First-principles data

DFT (r2SCAN) predicts that Ba2Pd5Ge3 (barium palladium germanide) in Ibam has a Fermi-level density of states of 0.58 per eV per atom.